Calculated properties

According to RPBE, SiH3 on an otherwise clean Mo(110) surface (0.89 intact molecules per nm²) (remark: at best metastable, as a reacted form is lower in r2SCAN+rVV10) has a shortest Si(adsorbate)-Mo(surface) bond length of 2.54 angstrom.